DFT results

Task: estimate the Boltzmann equation in the hybrid HSE06, with Sn's mass set to 72.6 result for orthorhombic Cu1 N1 O1 Sn1 (space group Pmc2_1) (temperature: 300, mass of: Sn, mass: 72.6).
Answer: off-diagonal share of the phonon thermal conductivity at 300 K in an HSE06 BTE calculation with the mass of one atomic species changed 2.15 %, relative contribution of four-phonon processes to the scattering of heat-carrying modes at 300 K, from the HSE06 Boltzmann transport equation with the atomic mass of one element modified 26.9 %, phonon mean free path at 50% cumulative lattice thermal conductivity at 300 K (BTE, HSE06, one element's mass changed) 24.4 nm, a-axis lattice thermal conductivity at 300 K (BTE, HSE06, atomic mass of one element modified) 10.83 W m-1 K-1, HSE06 phonon thermal conductivity in the b direction at 300 K from Boltzmann transport theory with one element's mass artificially altered 7.09 W m-1 K-1 and lattice thermal conductivity along the c axis at 300 K (BTE, HSE06) with the atomic mass of one element altered 10.61 W m-1 K-1

Task: estimate the DFT-r2SCAN result for coesite (SiO2).
Answer: density ρ 2.90 g cm⁻³, E_compound − E_competing phases 14 meV atom⁻¹ and cohesive energy of the solid 6.46 eV per atom
In experiments on SiO2 (C2/c), the density is 2270 kg/m³ (α tridymite) and the cohesive energy is 1853.9 kJ/mol (coesite, 298 K, enthalpy of atomisation from thermochemical data).

Task: estimate the DFT-r2SCAN result for tetragonal Rh1 Si3 Th1 (space group I4mm).
Answer: density ρ 7.93 g cm⁻³, E_compound − E_competing phases -15 meV atom⁻¹, cohesive energy of the solid 5.91 eV per atom and DOS at the Fermi level 0.31 per eV per atom

Task: estimate the a photodiode's simulation (drift-diffusion, with HSE06's gap and AMSET on r2SCAN's bands) result for orthorhombic Al1 N1 O2 Zn2 (space group Cmc2_1).
Answer: bandwidth-efficiency product 0.00 GHz and QE at 405 nm 0.00 %

Task: estimate the DFT-r2SCAN result for tetragonal Cu1 Na3 O2 (space group P4_2/mnm).
Answer: density ρ 2.73 g cm⁻³, E_compound − E_competing phases -4 meV atom⁻¹ and cohesive energy of the solid 3.38 eV per atom

Task: estimate the DFT-r2SCAN result for the (1 0 0) surface of orthorhombic Ba2 Ge1 Te4 (space group Ama2).
Answer: surface energy per unit area 0.36 J/m^2

Task: estimate the HSE06 with spin-orbit coupling where it matters, at 300 K result for rhombohedral Ge1 P2 Se6 (space group R3).
Answer: valence-band DOS effective mass m_d* from HSE06 3.50 m0

Task: estimate the r2SCAN+rVV10 result for SrY2Se4 (space group Pnma).
Answer: density ρ 5.01 g cm⁻³, E_compound − E_competing phases -34 meV atom⁻¹ and cohesive energy of the solid 5.34 eV per atom
When it is measured, the density is 5 g/cm³ (CaFe2O4 type, X-ray density).

Task: estimate the DFT-r2SCAN result for orthorhombic ordered Cu2Te2.5Se0.5 (space group Pmmn).
Answer: r2SCAN plasma frequency 3.16 eV, r2SCAN resistivity of a square wire of width 8 nm at 300 K 66.7 μΩ-cm, Ziman resistivity ρ_e-ph at T = 77 K 17.50 μΩ-cm, Drude relaxation time at 300 K (r2SCAN) 6.2 fs, phonon-limited (1/ρ)(dρ/dT) at T = 300 K from r2SCAN 0.342 % per K and ratio of the largest to the smallest principal resistivity calculated with r2SCAN 2.30

Q: What does DFT-PBEsol give for TiCuSiAs (space group P4/nmm)?
A: The modulus of rigidity is 80 GPa and the E-modulus is 201 GPa.

Q: What does DFT-HSE06 give for orthorhombic Ca2 Nb1 O4 (space group Pbam)?
A: The net magnetic moment μ is 0.00 Bohr magnetons per atom.

Task: estimate the DFT-HSE06 result for tetragonal Cu2 Mg1 Sn1 Te4 (space group I-42m).
Answer: calculated direct gap E_g^dir 0.99 eV, density ρ 5.36 g cm⁻³ and E_compound − E_competing phases 1 meV atom⁻¹